DFT results

According to PET-OMAD-S+D3(BJ) (machine-learned potential), ordered W<sub>0.75</sub>Mo<sub>0.25</sub>S<sub>0.75</sub>Se<sub>1.25</sub> (Cm, #8) (-1.6% biaxial strain in the (100) plane) has an energy relative to the unstrained cell of 8.185 meV/atom and a mean in-plane stress, positive in tension of -4.651 GPa.

According to PET-OMat-S+D3(BJ) (machine-learned potential), ordered LiTa<sub>0.5</sub>Nb<sub>0.5</sub>O<sub>3</sub> (R3, #146) (-1.2% uniaxial strain along [11-20]) has an energy relative to the unstrained cell of 0.909 meV/atom and a uniaxial stress, positive in tension of -2.257 GPa.

According to Stillinger-Weber (force field), 4H-zinc sulfide (-4.5% biaxial strain in the (0001) plane, other dimensions held) has an energy relative to the unstrained cell of 80.82 meV/atom and a mean in-plane stress, positive in tension of -20.30 GPa.

At the DFT (LDA) level, Nb<sub>3</sub>Sb (Pm-3n, #223) (-1.2% biaxial strain in the (001) plane) shows an energy relative to the unstrained cell of 6.512 meV/atom and a mean in-plane stress, positive in tension of -5.014 GPa.